{"formula": "Ca2FeWO6", "sg": "P1", "xc": "r2SCAN+U", "shear elastic modulus [GPa]": 44.0, "tensile modulus [GPa]": 118, "Poisson's coefficient ν": 0.34, "mass per unit volume [g/cm³]": 5.75, "modulus of hydrostatic compression [GPa]": 109, "AU": 1.7}
{"formula": "MgMn4Rh5", "sg": "P4/mmm", "xc": "r2SCAN", "shear elastic modulus [GPa]": 84.1, "tensile modulus [GPa]": 216, "Poisson's coefficient ν": 0.28, "mass per unit volume [g/cm³]": 8.99, "modulus of hydrostatic compression [GPa]": 167, "AU": 0.21}
{"formula": "Rh5Ga2As", "sg": "Pbam", "xc": "r2SCAN", "shear elastic modulus [GPa]": 74.6, "tensile modulus [GPa]": 199, "Poisson's coefficient ν": 0.34, "mass per unit volume [g/cm³]": 10.9, "modulus of hydrostatic compression [GPa]": 199, "AU": 0.46}
{"formula": "HoHg2", "sg": "P6/mmm", "xc": "r2SCAN", "shear elastic modulus [GPa]": 33.8, "tensile modulus [GPa]": 88.5, "Poisson's coefficient ν": 0.31, "mass per unit volume [g/cm³]": 13.4, "modulus of hydrostatic compression [GPa]": 72.8, "AU": 0.34}
{"formula": "Zr6IrN", "sg": "P-1", "xc": "r2SCAN", "shear elastic modulus [GPa]": 61.8, "tensile modulus [GPa]": 160, "Poisson's coefficient ν": 0.29, "mass per unit volume [g/cm³]": 8.08, "modulus of hydrostatic compression [GPa]": 126, "AU": 0.66}
{"formula": "Mg3PdAu12", "sg": "P4/mmm", "xc": "r2SCAN", "shear elastic modulus [GPa]": 26.6, "tensile modulus [GPa]": 74.9, "Poisson's coefficient ν": 0.41, "mass per unit volume [g/cm³]": 15.4, "modulus of hydrostatic compression [GPa]": 134, "AU": 0.52}
{"formula": "Rb2TiO3", "sg": "Cmce", "xc": "r2SCAN", "shear elastic modulus [GPa]": 16.7, "tensile modulus [GPa]": 43.1, "Poisson's coefficient ν": 0.29, "mass per unit volume [g/cm³]": 3.71, "modulus of hydrostatic compression [GPa]": 34.4, "AU": 0.91}
{"formula": "Hf5RuZn4", "sg": "P4/mmm", "xc": "r2SCAN", "shear elastic modulus [GPa]": 61.9, "tensile modulus [GPa]": 162, "Poisson's coefficient ν": 0.31, "mass per unit volume [g/cm³]": 11.9, "modulus of hydrostatic compression [GPa]": 139, "AU": 0.90}